DFT results

| Crystal | System | Method | Minimum O-Mo distance [Å] | Average Bader charge of the O solute atoms [e] | Mean atomic volume of the O solutes from Voronoi tessellation [Å³] |
|---|---|---|---|---|---|
| O at the asymmetric 33.6° grain boundary (-2 -13 5)/(-3 -3 2) (Σ33) in bcc Mo | lowest-energy decoration found, 1.43 solute atoms per nm² | r²SCAN | 2.05 | -1.24 | 11.4 |